## amorphous phase of In-Ga-Zn-O with 1:3:2 cation stoichiometry, O atom (neighbours Ga at 1.93 Å (which has 4 O), Ga at 1.96 Å (3 O), Ga at 2.01 Å (4 O), In at 2.41 Å (5 O); 2.36 Å from the defect) at an O vacancy (charge 0; the missing O was bonded to 3 Ga; nearest metals Ga at 1.4 Å, Ga at 1.7 Å, Ga at 2.1 Å, Ga at 3.5 Å and Ga at 3.5 Å)
LAK on r2SCAN geometries results
remark: such values missed their lab check; a learned potential made the glass
C_Q(¹⁷O): -3.78 MHz
quadrupolar asymmetry parameter ηQ: 0.32

## hydroxylated α-Al2O3(0001), with 15.3 bridging OH per nm², O atom (in CH3O3S; bonded to S, and to Al of the surface; accepting an H bond from O) of the adsorbed product of the step OH* + MeSO3H → O3SMe* + H2O, coverage 0.73 per nm²
r2SCAN on r2SCAN+rVV10 geometries results
remark: the product may have lower forms
ground-state QTAIM charge of O: -1.45 e
O Bader charge (core-hole state, incl. hole charge): -0.84 e
core-hole-induced increase in the adsorbate's Bader electron count (overestimates CT): 0.14

## GaCl3 adsorbed on bare Ir(111), coverage 0.98 per nm², intact
rev-vdW-DF2 results
remark: at best metastable, as a reacted form is lower in r2SCAN+rVV10
min. d(Ga–Ir), adsorbate Ga to surface Ir: 2.42 Å

## the aqueous reaction H2O + V(O)(OH)2(OV(O)(OH)2) → V(O)(OH)3 + V(O)(OH)3, undissociated molecules at 1 mol/L in pure water, no explicit solvent
ωB97M-V/C-PCM//B3LYP-D4 results
remark: checked against only a few measurements
change in Gibbs energy on reaction at 25 °C: 2.6 kJ mol⁻¹

## amorphous InGaZnO4, O atom (bonded to 3 Ga at 1.87 to 1.93 Å), defect-free, quenched sample 3
LAK on r2SCAN geometries results
remark: such values missed their lab check; a learned potential made the glass
C_Q(¹⁷O): 4.86 MHz

## hydrogenated a-SiCN containing 39 atom % H (Si36N22C28H54 supercell), reaction Si-N + CH3OH → Si-OCH3 + H-N of one molecule with one Si-N bond, at one 1.79 Å bond picked for a low product, with the attacked Si bonded to 4 N, and the leaving N to 3 Si at angles of 112° and 127° to the bond, before the molecule comes
r2SCAN+rVV10 results
remark: the glass is a bond-switching model
partial charge of the attacked silicon from Bader analysis: 3.08 e
Bader charge of the leaving nitrogen: -2.32 e

## amorphous SiO2 with 4.1 OH/nm², reaction O-H* + Hf(NMe2)4 → O-Hf(NMe2)3* + HNMe2 (Hf(NMe2)4 = tetrakis(dimethylamido)hafnium) at a full inhibitor layer of bis(dimethylamino)dimethylsilane (bound by SiMe2(NMe2)2 + H* → SiC4H12N* + C2H7N; 2.1 per nm²), less one molecule per cell,, 1.45 nm² cell, gas at 10 Pa
transition-state theory on r2SCAN+rVV10 results
remark: not checked against measurements; one patch of a glass that a learned potential made; the reference layer relaxed to a lower form; the slab has a lower form; with estimated vibrations
Arrhenius desorption energy E_des of the gaseous product, T = 250 °C: 0.55 eV
log10(A_des / s⁻¹) for the gaseous product at 250 °C: 16.8
log10 k_des (k_des in s⁻¹) for the gaseous product at 250 °C: 11.5

## adlayer of Cp on Al-terminated θ-CuAl2(001), 1.83 nm² cell
rev-vdW-DF2 results
remark: not checked against measurements; lies above a mixture of thinner and denser layers in rev-vdW-DF2
average formation energy per adsorbed species at 3.3 per square nanometre, relative to CH4 and H2 in the gas phase: 5.27 eV

## H/Si(001)-(2×1), reaction BCl3(g) + H* → BCl2* + HCl(g) (exchange with a surface group; the two bonds swap partners) at a surface Si atom, 2.36 nm² cell
transition-state theory on ωB97M-V//r2SCAN+rVV10 results
remark: not checked against measurements
log10(k/s⁻¹) from the adsorbed state at 800 °C: 4.4

## bare Mo(110), ordered monolayer of the carboxylic acid C13H23F3O2 (R-COOH → RCOO* + ½ H2, R = 12,12,12-trifluorododecyl)
r2SCAN+rVV10 on rev-vdW-DF2 geometries results
remark: this kind of calculation missed its lab check; at one density or more, a carboxylate has bent over, and binds through its carbon too
energetically most favorable coverage on a per-molecule basis (out of 3.58, 4.09 and 4.77): 3.58 molecules/nm²

## gas-phase dissociative ionization e⁻ + GaH(NMe3) → GaH⁺ + NMe3 + 2 e⁻
PBE0-D3(BJ)//ωB97X-D3(BJ) results
remark: not checked against measurements
thermochemical threshold at 0 K: 8.97 eV

## amorphous TiO2 with 4.1 OH/nm², reaction C6H6N* + H2O → aniline + OH* at a full inhibitor layer of aniline (bound by aniline + OH* → C6H6N* + H2O; 2.7 per nm²), 1.46 nm² cell
r2SCAN+rVV10 results
remark: this method missed its lab check on layers' densities and losses; a lower path may exist; one patch of a glass that a learned potential made
energy barrier with respect to the adsorbed state: 0.54 eV
ΔETS (vs. separated reactants): -0.20 eV

## the reactant complex of the gas-phase reaction HfI4 + HOSiH2OSiH2OH → Hf(OSiH2OSiH2OH)I3 + HI, singlet; second reactant: a molecular model of a pair of neighbouring silanols; surface modeled: silica
ωB97X-D3(BJ) results
length of the Hf–I bond that is cleaved in the reaction: 2.80 Å
hafnium-iodine bond order from Mayer analysis for the bond that the reaction breaks: 0.91
length of the H–O bond that is cleaved in the reaction: 0.97 Å
hydrogen-oxygen bond order from Mayer analysis for the bond that the reaction breaks: 0.88
Hf–O distance (bond formed in the reaction): 2.32 Å
Mayer bond index of the Hf-O bond that the reaction creates: 0.36

## amorphous HfO2 with 6.7 OH/nm², reaction OH* + aniline → NHPh* + H2O, 1.19 nm² cell, gas at 10 Pa
transition-state theory on optB88-vdW//r2SCAN+rVV10 results
remark: r2SCAN+rVV10 missed its lab check on sticking probabilities; one patch of a glass that a learned potential made
activation energy for reaction out of the adsorbed state from the Arrhenius equation at 250 °C: 0.96 eV
decadic logarithm of the rate coefficient in s⁻¹ for reaction out of the adsorbed state at 250 °C: 4.0
base-10 logarithm of the reverse rate coefficient in s⁻¹ at 250 °C: 12.9
decadic logarithm of the reaction probability per incident molecule at 250 °C: -4.1

## clean (100) surface of MgO following HBr adsorption to a coverage of 0.7 molecules/nm², 1.41 nm² cell
HSE06//r2SCAN+rVV10 results
highest occupied energy level in the top half of the slab with respect to vacuum: -6.67 eV
CBM of the slab's upper half vs. vacuum: -1.63 eV

## amorphous SiOCN (hydrogen content 11 at.%, cell composition Si40O40N18C10H14), reaction Si-O + H2O → Si-OH + H-O of one molecule with one Si-O bond, at one 1.63 Å bond picked as typical, with the attacked Si bonded to 2 O, 1 N and 1 C, and the leaving O to 2 Si at an angle of 126° to the bond, before the molecule comes
r2SCAN+rVV10 results
remark: the glass is a bond-switching model
partial charge of the attacked silicon from Bader analysis: 3.05 e
Bader charge of the leaving oxygen: -1.64 e

## wurtzite zinc oxide [P63mc, #186], pair made of a copper dopant on a zinc site and a silicon dopant on a zinc site, charge +1, atom: Zn with 4 O at 1.98 to 2.00 Å and 1 Cu at 2.70 Å, 2.7 Å from the defect
r2SCAN results
Zn Bader charge q (ground state): 1.26 e
defect-induced change in the Bader charge on zinc: -0.01 e

## dissociative electron ionisation of an isolated CoCl2(OH2) molecule into CoCl2⁺, neutral H2O and 2 outgoing electrons
CCSD(T)//ωB97X-D3(BJ) results
remark: not checked against measurements
thermochemical threshold at 0 K: 11.33 eV

## polar orthorhombic (Pca21) HfO2 with Sc on 6.25% of the cation sites and compensating vacancies on 1.56% of the O sites, (111) film at -2% biaxial strain, one quasi-random Hf30Sc2O63 cell
PBEsol results
remark: not checked against measurements
tr(ε^S)/3 (static, relative): 21.0
static dielectric constant normal to the film at fixed strain: 22.1
ε∞ (mean): 5.11
static relative permittivity εr along the long axis a at constant strain: 18.8
ε22^S (static): 22.4
clamped static relative permittivity along the polar axis c: 21.8

## zinc-blende GaAs [F-43m], Pd on Ga's site, charge -1
r2SCAN results
remark: rough, as its electronic state depends on the k-points
distance between Pd and its 3 nearest As neighbours: 2.42 Å
interatomic distance r(Pd–As) to the 4th closest As atom: 2.45 Å

## H2F3⁻ attack on a Si(OSiH3)2(OH)-OSiH3 cluster representing SiO2 with Si–O bond rupture in aqueous medium, 3 further explicit waters, etchant at 1 mol/L, associative path
LC-ωPBE-D3(BJ)/SMD//B3LYP-D4 results
remark: this method missed its lab check; the change with temperature is unreliable
log10(k_Eyring/s⁻¹) per bond at 80 °C with 1 mol/L etchant: 2.9

## CO2 on (1×1)-H/Ru(0001), H at fcc sites, coverage 0.99 per nm², intact
r2SCAN+rVV10 results
Bader charge on the adsorbate (net, positive for electron loss): -0.02 e
change in surface work function due to the adsorbate: -0.04 eV

## gas-phase reaction [InCl2(OMe)]2 → 2 InCl2(OMe)
r2SCAN-D4//PBE0-D3(BJ) results
remark: not checked against measurements
dissociation enthalpy ΔH at 298 K: 231.6 kJ mol⁻¹

## an adatom of Au on free-standing monolayer 2H-WS2
rev-vdW-DF2 results
remark: not checked against measurements
formation energy for charge state q = 0, with μ_Au from face-centered cubic Au: 2.54 eV